Simulation summary

formula & space group & functional & remark & result \\
\hline
ordered Li4Sn0.5Si0.5O4 & Amm2, no. 38 & HSE & - & theoretical smallest valence-to-conduction band gap at the same k-point 5.299 eV \\
GaB2N2As & Fmm2, no. 42 & HSE & doubtful: it includes the strain energy of another functional's geometry & ΔEf -0.33 eV/atom \\
RuLuBa2O6 & P4/mmm, no. 123 & r²SCAN & doubtful & electron spin polarization in an energy window around EF 14.26 % \\
C6H2B2Cl2S4 & P-1, no. 2 & HSE06+D3(BJ) & - & theoretical smallest valence-to-conduction band gap at the same k-point 4.094 eV \\